* amorphous SnO2, one triplet O2 molecule, at one cell's bottleneck, in a ring of 5 Sn and 5 O atoms, centred 1.66 Å from the nearest atom of the undisturbed glass, closest contact O to O 2.20 Å, at the transition state: r²SCAN+rVV10 (remark: a learned potential made the glass; bonds of the glass change; the search can miss sites where the gas takes an electron or reacts; one of the path's saddles is unconfirmed, so the barrier may be too low) net Bader charge on the molecule -0.22 e, ratio of the molecule's spin magnetic moment to its gas-phase value 0.89, intramolecular bond length 1.253 Å, max. glass-atom displacement 1.80 Å, glass-network distortion energy ΔE_dist 2.65 eV, strain energy remaining after removal of the gas 1.06 eV